First-principles data

| Compound | Space group | Method | Formation energy [eV per atom] |
|---|---|---|---|
| Hf2SiGeO8 | Pmma | SevenNet-0 (machine-learned potential) | -2.75 |